Computed values

Q: What does r²SCAN+rVV10 give for TlBiCuCl6 (C2)?
A: The dNN(Cu–Cl) is 2.29 Å, the dNN(Bi–Cl) is 2.62 Å and the dNN(Tl–Cl) is 3.09 Å.

Task: estimate the r²SCAN+rVV10 result for Cd2TlLiBr6 (C2/c).
Answer: dNN(Li–Br) 2.48 Å, dNN(Cd–Br) 2.58 Å and dNN(Tl–Br) 3.23 Å

Q: What does r²SCAN+rVV10 give for CaK2I2Cl2 (I4/mmm)?
A: The dNN(Ca–Cl) is 2.64 Å, the dNN(Ca–I) is 3.09 Å and the dNN(K–I) is 3.50 Å.

Task: estimate the r²SCAN result for ScCu2YO2Se2 (P4mm).
Answer: dNN(Sc–O) 2.10 Å, dNN(Y–O) 2.23 Å and dNN(Cu–Se) 2.47 Å